DFT results

Ca₃InNa₃P₄ (#186) by r2SCAN → rms displacement at 298 K (Na, c) 0.190 Å, rms displacement at 298 K (Na, perpendicular to c) 0.154 Å, rms displacement at 298 K (Ca, c) 0.114 Å, rms displacement at 298 K (Ca, perpendicular to c) 0.132 Å, rms displacement at 298 K (In, c) 0.100 Å, rms displacement at 298 K (In, perpendicular to c) 0.098 Å
AuSbTe (#15) by r2SCAN+rVV10 → rms displacement at 298 K (Au, a) 0.110 Å, rms displacement at 298 K (Au, b) 0.119 Å, rms displacement at 298 K (Au, c) 0.102 Å, rms displacement at 298 K (Sb, a) 0.109 Å, rms displacement at 298 K (Sb, b) 0.108 Å, rms displacement at 298 K (Sb, c) 0.103 Å
MgN₅O₂P₃Sr (#14) by r2SCAN → rms displacement at 298 K (P, a) 0.056 Å, rms displacement at 298 K (P, b) 0.059 Å, rms displacement at 298 K (P, c) 0.060 Å, rms displacement at 298 K (O, a) 0.079 Å, rms displacement at 298 K (O, b) 0.077 Å, rms displacement at 298 K (O, c) 0.087 Å
HgWO4 (C2/c) by r2SCAN → rms displacement at 298 K (O, a) 0.103 Å, rms displacement at 298 K (O, b) 0.108 Å, rms displacement at 298 K (O, c) 0.106 Å